According to r2SCAN, vacancy-mediated Si diffusion in rhodium aluminide (Pm-3m, #221) (starting from Si_Rh + V_Rh, lowest-energy pair with Si moved to the Al site) (remark: not checked against measurements; an upper bound; activation energies built on it missed their lab check) has a migration barrier in all three dimensions of 3.00 eV and a highest saddle-point energy for solute jumps, relative to the most stable solute–vacancy pair of 0.99 eV.

According to RPBE on r2SCAN geometries, Mg migration by the vacancy mechanism in VN (P-6m2) (on V's site, paired with a vacancy of V, rich limits set by the pure elements or spontaneous vacancies, ignoring other compounds) (remark: the same calculation in r2SCAN missed its lab check; a structure wasn't relaxed in its final electronic state; diffusion in real samples may be far faster) has a diffusion activation energy at the equilibrium vacancy concentration under V-rich conditions of 5.91 eV and a diffusion activation energy at the equilibrium vacancy concentration under N-rich conditions of 3.96 eV.

At the PBEsol level, Mo substituting for Al at the Σ9 (221)[1-10] symmetric tilt grain boundary in CsCl-type NiAl (1.35 solute atoms per nm²) (remark: not checked against measurements; a lower structure may exist) shows a segregation energy at the most favorable site relative to the corresponding bulk NiAl site, negative if segregating of -0.82 eV.

At the HSE06 (partly with r2SCAN force constants) + T-matrix and Boltzmann transport level, a N-on-O substitution (N_O) in α-gallium oxide (orientationally averaged, 1×10²⁰ cm⁻³ defects in the +5 charge state, N displaced on relaxation into an interstitial–vacancy-like pair, without phonon–carrier scattering) (remark: the same calculation in r2SCAN missed its lab check on dopants that give free carriers; the defect's scattering is probably a little low) shows a κ_lat at 300 K with the defect modeled as a pure force-constant perturbation of 9.44 W/(m K).

At the r2SCAN level, an In atom (with a share of the trapped electrons; neighbours O at 2.14, 2.15, 2.19 and 2.23 Å; nearest metal In at 2.92 Å; 2.05 Å from the defect) at an O vacancy holding one H (charge -1; as H on metal; the missing O was bonded to 2 In and 2 Ga; nearest metals In at 1.6 Å, In at 2.1 Å, Ga at 2.2 Å, Ga at 2.3 Å and Zn at 3.4 Å) in a-InGaZnO (In:Ga:Zn = 2:3:1) (remark: a learned potential made the glass; metals trap two of the electrons, and in HSE06 such forms are almost never as stable as charge +1) shows a ns(defect) − ns(no defect) within the same atom's sphere of 0.12.

According to one-shot HSE06 on r2SCAN+rVV10 orbitals and geometries, a polar o-phase (Pca21) ZrO2 (101) film with 6 layers of metal ions and vacuum on both sides (polar axis [001], adsorbed species: OH⁻ (positive face) and H⁺ (negative face), 1 each per 37 Å²) (remark: not checked against measurements; the bare film is only metastable) has an E(products) − E(reactants) per pair of charges put on the faces when the bare slab takes up H2O of -2.477 eV.

According to LAK on r2SCAN geometries, a Zn atom (neighbours O at 1.93, 2.02 and 2.02 Å; nearest metal Zn at 2.65 Å; 1.85 Å from the defect) at an O vacancy holding one H (charge 0; as H on metal; the missing O was bonded to 1 Ga and 3 Zn; nearest metals Zn at 1.8 Å, Ga at 1.9 Å, Zn at 1.9 Å, Zn at 2.0 Å and Zn at 3.7 Å) in amorphous oxide of Ga and Zn in the atomic ratio 1:1 (remark: not checked against measurements; a learned potential made the glass; it may ionize in a larger cell; the isotropic part lacks core polarization; this form is never the stable one in HSE06) has an isotropic part of the ⁶⁷Zn hyperfine interaction of 365 MHz, a ⁶⁷Zn hyperfine coupling Axx (smallest-magnitude principal value) of 353 MHz, a ⁶⁷Zn hyperfine principal value (intermediate in magnitude) of 353 MHz and a largest-magnitude principal value of the ⁶⁷Zn hyperfine tensor of 389 MHz.

At the r2SCAN ΔSCF on HSE06+D3(BJ) geometries level, a Si atom (bonded to 3 O at 1.61 to 1.63 Å and 1 Si at 2.42 Å; 1.4 Å from the defect's centre; 3.5 Å into the amorphous SiO2 from the interface) at an O vacancy (charge 0; 2.7 Å into the amorphous SiO2 from the interface) in a stack of a-SiO2/1L-MoS2 heterostructure (remark: atoms' shifts narrowly missed their lab check; one small model of the interface; the frozen core made Si's shifts 12% too large in test molecules) shows an EB(Si 2p, with defect) − EB(Si 2p, same atom without defect) of -0.59 eV.